First-principles data

r2SCAN gives Cu diffusion along the Σ5 (001) twist grain boundary in fcc Rh (remark: this method missed its lab check; may depend on the cell's width) a migration barrier of the Cu interstitial or interstitialcy (along [310]) of 0.61 eV and a migration barrier of the Cu interstitial or interstitialcy (along [-130]) of 0.61 eV.